Simulation summary

(101)-oriented alpha-cristobalite SiO₂ with 4.9 Q3 Si-OH surface sites per nm², band of the Si-O stretch of OH bonded to Hf and Si (one mode per cell) at the reacting site after the step O-HfCl3* + iPrOH → O-HfCl2(OiPr)* + HCl (earlier: HfCl4 binds at O-H and loses Cl as HCl), 1.6 nm² per periodic cell by r²SCAN+rVV10 (remark: such values missed their lab check in r2SCAN+rVV10; the product may have lower forms) => ν̃_harm 843 cm-1
the reaction cyclo[CH(O)CHCHCHCH]* → (Cp)* + O* on Cu(111) by optB88-vdW//rev-vdW-DF2 (remark: the same calculation in rev-vdW-DF2 missed its lab check) => forward activation barrier from the adsorbed reactant 0.35 eV
rutile TiO2 with 4 Sb for Ti and 1 Ti vacancy in 16 formula units, lowest arrangement found, stress-free, space group C2/m by r²SCAN+rVV10 (remark: not checked against measurements; the rutile cell can't hold a distortion that may lower it) => ECoN(Ti) 5.6, maximum titanium offset with respect to its site in the ideal structure 0.14 Å, maximum oxygen offset with respect to its site in the ideal structure 0.11 Å
interstitial O near the interface of SiO2 on Si0.75Ge0.25(110) strained to Si, 0.6 Å into the Si0.75Ge0.25 from interface 1, bonded to 2 Si at charge 0 by HISS (remark: one site in one model; shallow levels aren't counted) => stable charge state across the Si₀.₇₅Ge₀.₂₅ band gap 0.00 e